L12 Ni3Ge(311) surface (No. 221) (6.4 Å film) was studied in WC (remark: doubtful: it includes the strain energy of another functional's geometry), where its surface energy equals 2.59 J m-2.